Calculations on K2CO3 (space group P63/mmc) with DFT-r2SCAN yield an average volume of potassium atoms by Bader partitioning of 20.0 Å3, an average volume of carbon atoms by Bader partitioning of 3.5 Å3 and an average volume of oxygen atoms by Bader partitioning of 18.0 Å3.
With DFT-r2SCAN, we obtain for Sr3Cu4Zn2 (space group C2/m) (remark: metallic, and in good metals electrons carry most of the heat) a B/G ratio of 2.50, a longitudinal sound velocity of 3.72 km s⁻¹, a transverse sound velocity of 1.90 km s⁻¹, a mean acoustic wave velocity of 2.13 km s⁻¹, a θD of 222 K and a κ_min of 0.52 W m⁻¹ K⁻¹.
With DFT-HSE06, we obtain for Ba2LuNpO6 (space group Fm-3m) a calculated band gap Eg of 3.0 eV.
With DFT-r2SCAN, we obtain for ordered MnGa0.5Al0.5 (space group P4/mmm) a normalized volume derivative of the magnetic moment, (V/M)(dM/dV) of 0.88 and a modulus of hydrostatic compression of 98.8 GPa.
With DFT-r2SCAN, we obtain for Sc3SeS3 (space group I4132) a single-crystal elastic constant C11 of 153 GPa, a single-crystal elastic constant C12 of 27.8 GPa and a single-crystal elastic constant C44 of 35.2 GPa.
With r2SCAN+rVV10 shifted to the HSE06 gap, we obtain for CaIn2Te4 (space group I422) a long-wavelength limit of the optical refractive index n∞ of 2.99, a high-frequency dielectric constant of 8.94, a refractive index at a wavelength of 589 nm of 3.61, an optical anisotropy Δn in the long-wavelength limit of 0.353, a Δn(589 nm) of 0.532 and an energy at which direct absorption first reaches 1 per micrometre of 2.16 eV.
Calculations on YTa3Se6 (space group P6322) with DFT-r2SCAN yield a hole effective mass mh* in the (001) plane of 0.63 m_e and a mh* (∥ c) of 0.41 m_e.
With DFT-r2SCAN, we obtain for BaCoRhAs2 (space group I-4m2) a partial DOS of Ba 5d states at EF per eV and Ba atom of 0.48, a partial DOS of Co 3d states at EF per eV and Co atom of 0.65, a partial DOS of Rh 4d states at EF per eV and Rh atom of 0.51, a partial DOS of As 4s states at EF per eV and As atom of 0.022 and a partial DOS of As 4p states at EF per eV and As atom of 0.35.
Calculations on Ba6Ga2I3Br (space group C2/m) with r2SCAN+rVV10 yield a volume per atom of 42 Å³/atom.
With DFT-r2SCAN, we obtain for ZrCoIrSn (space group F-43m) an interband absorption onset energy of 1.18 eV, a solar absorptance of an opaque sample of 50 %, a visible light transmittance of a 10 nm film of 18 % and a mean imaginary part of the interband dielectric function from 800 to 2500 nm of 2.0.
With DFT-r2SCAN, we obtain for Ba2Ir3Sn5 (space group Ibam) an average volume of barium atoms by Bader partitioning of 25.0 Å3, an average volume of iridium atoms by Bader partitioning of 26.5 Å3 and an average volume of tin atoms by Bader partitioning of 22.8 Å3.
Calculations on Sc6SnAs2S3 (space group C2/m) with DFT-r2SCAN yield a CIELAB lightness L* of 68, a CIELAB red-green coordinate a* of -1, a b* of 3 and a CIELAB chroma C* of 4.
With r2SCAN+rVV10 shifted to the HSE06 gap, we obtain for K2SnI4 (space group Cmmm) an energy at which direct absorption first reaches 1 per micrometre of 3.34 eV, a calculated absorption onset relative to the band gap of 0.24 eV, an energy at which direct absorption first reaches 10 per micrometre of 3.73 eV, an α_dir(589 nm) of 0.00 per μm and an ideal solar conversion efficiency of a 0.5 micron thick PV cell without phonon-assisted absorption of 1.8 %.
With r2SCAN+U+rVV10, we obtain for NaLi2TiBr6 (space group P1) a Ti quadrupolar coupling constant CQ (absolute value) of 51.6 MHz and a highest NQR transition frequency for Ti of 11.1 MHz.
With r2SCAN+rVV10, we obtain for Na2U3Po6 (space group C2/m) an E_f of -0.8 eV per atom.
Calculations on FeO(O2)(SO4) (space group P-1) with r2SCAN+rVV10 yield a Fe 3d electron count per atom (filled states) of 5.8, a band center ε_3d − EF of occupied Fe states of -4.53 eV, a S 3p electron count per atom (filled states) of 1.2, a band center ε_3p − EF of occupied S states of -7.12 eV, an O 2p electron count per atom (filled states) of 4.5 and a band center ε_2p − EF of occupied O states of -4.17 eV.